## KH3P2O6 [P21/c]
r2SCAN results
first-order pressure coefficient of the electronic gap: 122 meV/GPa
calculated band gap volume deformation potential: -3.10 eV
calculated slope of the minimum direct gap vs. ln(V/V_0): -3.39 eV
B: 25.4 GPa

## tetragonal ScMgCo [I4mm]
r2SCAN results
ρλ along the worst axis: 26.3 ×10⁻¹⁶ Ω m²
current spin polarization: 75 %

## monoclinic CsTlWS4 [P21/m]
r2SCAN+rVV10 results
single-crystal elastic constant C44: 5.0 GPa
single-crystal elastic constant C55: 6.5 GPa
single-crystal elastic constant C66: 3.7 GPa
single-crystal elastic constant C15: -1.5 GPa
single-crystal elastic constant C25: 0.2 GPa
single-crystal elastic constant C35: 3.9 GPa

## hexagonal Y2RuIn3 [P63/mmc]
r2SCAN results
real part of the relative permittivity at 633 nm: 3.5
imaginary part of the dielectric function at 633 nm: 19

## Rb2LiMnCl5 [Cmc21]
r2SCAN+U+rVV10 results
average Bader volume of Rb: 26.5 Å3
average Bader volume of Li: 4.0 Å3
average Bader volume of Mn: 12.9 Å3
average Bader volume of Cl: 33.9 Å3

## trigonal AgTaF6 [P-31c]
r2SCAN shifted to the HSE06 gap results
refractive index extrapolated to infinite wavelength: 1.53
clamped-ion dielectric permittivity ε(∞): 2.34
real part of the complex refractive index at 589 nm: 1.55
long-wavelength birefringence: 0.020
optical birefringence at 589 nm: 0.022
reciprocal dispersive power: 50

## monoclinic MnGa2Br6Cl2 [C2/m]
HSE06 results
maximum absolute local magnetic moment on Mn (atomic-sphere integration): 4.52 μ_B

## tetragonal Ca3Ga2Sn2SiO12 [I41/acd]
HSE06 results
calculated smallest direct gap: 4.85 eV
bandgap calculated with spin–orbit coupling (SOC): 4.85 eV
calculated smallest same-k valence-to-conduction gap with SOC: 4.85 eV

## Sc3CoNi2 [Cmmm]
r2SCAN results
cell volume per atom: 15.6 A^3/atom

## monoclinic Rb2Co3F8 [C2/m]
r2SCAN+U shifted to the HSE06 gap results
n(589 nm) at 8° from the a axis: 1.45
refractive index at 589 nm nearly normal to the ab plane: 1.46
n_b(589 nm): 1.47

## rhombohedral Mg2ZnNpO6 [R3]
r2SCAN results
electron DOS mass m_de: 1.9 m0
effective density of states in the conduction band at 300 K: 6.4e+19 cm^-3
energy separation to the next conduction band of the same spin: 0.17 eV
exchange splitting between the conduction band minima of the two spin channels: 0.18 eV
density of states effective mass of holes: 31 m0
VB effective density of states at 300 K: 4.4e+21 cm^-3

## tetragonal MgFeRhO4 [P4122]
r2SCAN+U results
largest local spin moment inside an integration sphere: 3.76 μ_B
average spin splitting in the highest 1 eV of occupied states: 0.017 eV
avg. spin splitting (CBM to CBM + 1 eV): 0.020 eV
energy difference E_non-AM − E_AM between the most stable non-altermagnetic and altermagnetic orders: 3.8 meV per magnetic atom

## Sr3Al2Ge2 [C2/m]
r2SCAN results
ρλ along the worst axis: 64.7 ×10⁻¹⁶ Ω m²

## LiTcBr6 [C2/m]
r2SCAN+rVV10 results
net spin moment: 0.25 μB/atom

## Rh2CrGe [I4/mmm]
r2SCAN results
R(450 nm): 59 %
R(550 nm): 63 %
R(633 nm): 59 %
R(650 nm): 59 %

## Ti4MoMn5 [P4/mmm]
r2SCAN results
Fermi-level DOS projected onto Ti 3d orbitals (per eV per Ti atom): 0.41
Fermi-level DOS projected onto Mo 4d orbitals (per eV per Mo atom): 0.17
Fermi-level DOS projected onto Mn 3d orbitals (per eV per Mn atom): 0.60

## trigonal CaMnTeO6 [P-31c]
r2SCAN+U results
modulus of the Mn atomic spin moment with SO coupling: 2.61 μ_B

## monoclinic Tl3Nd2TbTe6 [C2/m]
r2SCAN+rVV10 shifted to the HSE06 gap results
remark: 4f levels left out
calculated absorption edge offset above E_g: 1.27 eV
optical absorption edge at 10 μm⁻¹ (direct transitions only): 2.75 eV
direct contribution to the absorption coefficient at 589 nm: 0.13 per μm
ideal solar cell efficiency for a 0.5 μm thick absorber with direct absorption only: 6.1 %

## tetragonal Ba3EuBr8 [I4/mmm]
r2SCAN+rVV10 results
Eu–Br nearest-neighbor distance: 3.20 Å
Ba–Br nearest-neighbor distance: 3.30 Å

## orthorhombic NiSO4 [Pnma]
r2SCAN+U results
antiferromagnetic ordering temperature: 21 K
mean-field transition temperature T_MF: 27 K
Curie-Weiss temperature θ_CW: -30 K
magnon bandwidth: 7.5 meV
fastest spin-wave speed: 4.3 km s⁻¹
slowest magnon speed: 3.4 km s⁻¹
measured: NiSO4 (Cmcm): Curie-Weiss temperature -79 K (magnetic susceptibility); NiSO4 (CrVO4 type, Cmcm): Néel temperature 37 K

## tetragonal TaRh8 [I4/mmm]
r2SCAN results
wavelength of the reflectance dip: 530 nm
reflectivity at the dip: 63 %

## orthorhombic Y2SiO4Se [Pbcm]
r2SCAN shifted to the HSE06 gap results
refractive index extrapolated to infinite wavelength: 2.16
clamped-ion dielectric permittivity ε(∞): 4.65
real part of the complex refractive index at 589 nm: 2.23
long-wavelength birefringence: 0.038
optical birefringence at 589 nm: 0.043
reciprocal dispersive power: 20

## Zr3Ni3Ga8 [C2/m]
r2SCAN results
average interband dielectric loss factor ε″ over the 800–2500 nm band: 39

## monoclinic Y2In2Ga [C2/m]
r2SCAN results
ħω_p (intraband, unscreened): 3.05 eV
lowest principal unscreened plasma frequency: 2.82 eV
lowest plasmon energy ħω_pl: 12.83 eV
solar absorptance of an opaque sample: 46 %
luminous transmittance of a 10 nm thick film: 25 %
width of the energy range where the principal components of Re ε differ in sign: 0.00 eV

## Y6CN2S3 [C2/m]
HSE06 results
calculated energy gap: 0.00 eV

## tetragonal Ca2IrGe2 [P4/mbm], 193Ir Mössbauer spectrum
r2SCAN results
Ir IS vs. Ir metal: -0.24 mm/s

## tetragonal LaCdSnH [P4/nmm]
r2SCAN results
C_abs/V of a small sphere in water (400–700 nm): 11 μm²/μm³
C_abs/V of a small sphere in water (700–1350 nm): 3.6 μm²/μm³

## tetragonal LaNi2Cu2 [I4/mmm]
r2SCAN results
La 5d orbital occupancy per atom: 2.4
La 5d-band center vs. E_F (occupied states): -2.59 eV
La 4f orbital occupancy per atom: 0.2
La 4f-band center vs. E_F (occupied states): -1.76 eV
Ni 3d orbital occupancy per atom: 8.9
Ni 3d-band center vs. E_F (occupied states): -1.64 eV

## orthorhombic Pd5Pt6Al [Immm]
r2SCAN results
R(450 nm): 66 %
R(550 nm): 71 %
R(633 nm): 74 %
R(650 nm): 74 %

## CaNi2Zn9 [I41/amd]
r2SCAN results
principal component of the electric field gradient at the calcium site: -0.03 ×10²¹ V/m²
principal component of the electric field gradient at the nickel site: 2.16 ×10²¹ V/m²
EFG asymmetry parameter η at the Ni site: 0.08
magnitude of e²qQ/h at the Ni site: 8.46 MHz
max. NQR freq. (Ni): 4.24 MHz

## cubic Cs2MnF6 [Fm-3m]
r2SCAN+U results
calculated energy gap: 3.99 eV

## monoclinic RbCOF3 [P21/c]
r2SCAN results
electron DOS mass m_de: 0.57 m0
effective density of states in the conduction band at 300 K: 1.1e+19 cm^-3
E_CB2 − E_CB1: 1.69 eV
density of states effective mass of holes: 47 m0
VB effective density of states at 300 K: 8.1e+21 cm^-3
VB1–VB2 splitting: 0.00 eV